First-principles data

| formula | symmetry | theory | result |
|---|---|---|---|
| YBi5 | #65 | r2SCAN+rVV10 | density of states at the Fermi level with spin-orbit coupling 0.61 per eV per atom |
| Ca2La4Sb3O2 | I4/mmm | r2SCAN+rVV10 | La quadrupolar coupling magnitude 51.0 MHz; position of the highest-frequency peak in the lanthanum NQR spectrum 10.5 MHz; Vzz at the O nucleus 0.21 ×10²¹ V/m²; EFG asymmetry parameter η at the O site 0.00; O quadrupolar coupling magnitude 0.132 MHz; position of the highest-frequency peak in the oxygen NQR spectrum 0.040 MHz |
| Ba2PtZrO6 | #225 | GW (G0W0 from r2SCAN) | calculated band gap Eg 3.57 eV |
| W2OF8 | #1 | r2SCAN+U+rVV10 | occupation n_5d per W atom 3.0; centre of gravity of the occupied W 5d states with respect to the top of the valence band -5.64 eV; occupation n_2p per O atom 4.8; centre of gravity of the occupied O 2p states with respect to the top of the valence band -4.84 eV; occupation n_2p per F atom 5.5; centre of gravity of the occupied F 2p states with respect to the top of the valence band -5.40 eV |
| Li3SrOsN3 | #148 | r²SCAN | E_above_hull 20 meV atom⁻¹; E_coh 4.17 eV atom⁻¹; calculated density 5.81 g/cm³; DFT+SOC formation energy -0.548 eV atom⁻¹ |
| CoRhGe2 | #26 | r²SCAN | dNN(Co–Ge) 2.38 Å; dNN(Rh–Ge) 2.42 Å |
| C10H10N8 | #14 | r2SCAN+rVV10 shifted to the HSE06 gap | calculated optical absorption onset relative to Eg 0.03 eV; direct absorption onset at α = 10 μm⁻¹ 2.19 eV; coefficient of direct absorption for 589 nm light 0.00 per μm; ideal PCE at 0.5 μm absorber thickness (direct transitions only) 19.2 % |
| CeHO | R-3m | r²SCAN | Vzz at the O nucleus -0.166 ×10²¹ V/m²; EFG asymmetry parameter η at the O site 0.31; O quadrupolar coupling magnitude 0.103 MHz; position of the highest-frequency peak in the oxygen NQR spectrum 0.030 MHz; Vzz at the H nucleus 0.07 ×10²¹ V/m²; EFG asymmetry parameter η at the H site 0.67 |